Formula & System & Method & Remark & Result \\
\hline
bromellite (BeO) & defect pair of a lithium dopant on a beryllium site and a lithium dopant on a beryllium site, energetically preferred configuration in each charge state & HSEsol & not checked against measurements & lowest principal value of the elastic dipole tensor for q = +1, E_F = E_VBM (positive = expansive) 4.2 eV; intermediate principal component of the defect elastic dipole in charge state +1, Fermi energy at the valence-band maximum, positive for a defect that expands the host 20.7 eV; highest elastic dipole principal value for the defect with charge +1, Fermi level at the top of the valence band (expansion positive) 25.6 eV \\
half-monolayer (2×1)-O structure on W(110), with O in threefold-coordinated hollows, after adsorbing F at an areal density of 7.1 × 10¹⁴ cm⁻² & removal of one surface atom as WOF4(g), A = 1.13 nm² per surface cell & RPBE//r2SCAN+rVV10 & not checked against measurements; a rebuilt layer, which a real surface needn't reach; an upper bound & energy of removal at the most favourable site found, using surface ligands where any are needed 1.90 eV \\
silanol-terminated alpha-cristobalite SiO2 (101) surface, 4.9 OH nm⁻², all single silanols & etch step H(g) → H (on its neighbour O), with none of the surface's bonds parted, though O-Si is stretched to 2.3 Å (the first reaction of H• near the Si-O back bond of (*O)2(*S)SiF; S in place of one of the site's O neighbours), A = 1.63 nm² per surface cell & r2SCAN+rVV10 & this method missed its lab check on barriers; another bond may react more easily; semilocal DFT tends to lower or remove radicals' barriers & activation energy E_a, referenced to the adsorbed state 1.45 eV; energy of the transition state relative to the isolated reactants 1.37 eV; reverse reaction barrier 0.65 eV; overall activation barrier (maximum energy increase from any state to a subsequent one) 1.45 eV \\
otherwise clean InP(110) & reaction SH* → S* + H* (decomposition of an adsorbed fragment; the group's H moves to a surface P atom that is three or more bonds from its site, and its S atom bonds to a surface In atom that is two bonds from its site) at two bonded surface atoms (In-SH and P-H), 1.47 nm² cell & RPBE//r2SCAN+rVV10 & not checked against measurements & energy change of the reaction 0.54 eV; reaction energy to the product at the most stable site found 0.47 eV \\